| Compound | Case | Functional | Remark | Result |
|---|---|---|---|---|
| amorphous TiO2 surface with an OH density of 4.1 nm⁻² | reaction O-H* + MoO2Cl2 → O-MoO2Cl* + HCl at a full inhibitor layer of butylphosphonic acid (bound by BuPO3H2 + OH* → PC4H10O3* + H2O; 3.4 per nm²), 1.46 nm² cell, gas at 10 Pa | transition-state theory on ωB97M-V//r2SCAN+rVV10 | not checked against measurements; a higher saddle may lie on the way; an unconfirmed saddle; one patch of a glass that a learned potential made; with estimated vibrations | base-10 logarithm of the unimolecular rate constant from the adsorbed state in s⁻¹ at 400 °C -8.6 |
| amorphous Si3N4 with 4.3 NH2 and 4.3 NH per nm², carrying the product of RuO4 → RuO4* (with new covalent bonds) | reaction RuO2(μ-O)2* + H2 → RuHO(OH)(μ-O)2*, 1.16 nm² cell, gas at 10 Pa | transition-state theory on rev-vdW-DF2//r2SCAN+rVV10 | not checked against measurements; a spin crossing wasn't calculated; its edge-sharing tetrahedra may be unusually reactive; its electronic state is in doubt; one patch of a glass that a learned potential made; the precursor's own reaction is doubtful; the slab has a lower form; with estimated vibrations | base-10 logarithm of the unimolecular rate constant from the adsorbed state in s⁻¹ at 250 °C 1.5 |
| amorphous SiO2 surface with an OH density of 4.1 nm⁻² | reaction O-[C4H12NSi]* + Ti(NMe2)4 → O-Ti(NMe2)3* + [C4H12NSi]NMe2 (Ti(NMe2)4 = tetrakis(dimethylamido)titanium) at a full inhibitor layer of bis(dimethylamino)dimethylsilane (bound by SiMe2(NMe2)2 + H* → SiC4H12N* + C2H7N; 2.1 per nm²), 1.45 nm² cell, gas at 10 Pa | transition-state theory on ωB97M-V//r2SCAN+rVV10 | not checked against measurements; an unconfirmed saddle; one patch of a glass that a learned potential made; the slab has a lower form; with estimated vibrations | base-10 logarithm of the unimolecular rate constant from the adsorbed state in s⁻¹ at 250 °C -9.6 |
| amorphous HfO2 surface with an OH density of 6.7 nm⁻² | reaction C4H12NSi* + H2 → C4H13NSi + H* at a full inhibitor layer of bis(dimethylamino)dimethylsilane (bound by SiMe2(NMe2)2 + H* → SiC4H12N* + C2H7N; 1.7 per nm²), 1.19 nm² cell, gas at 10 Pa | transition-state theory on HSE06-D3(BJ)//r2SCAN+rVV10 | r2SCAN+rVV10 missed its lab check on layers' densities and losses; from a constrained structure, not a true saddle; one patch of a glass that a learned potential made; with estimated vibrations | base-10 logarithm of the unimolecular rate constant from the adsorbed state in s⁻¹ at 250 °C -17.1 |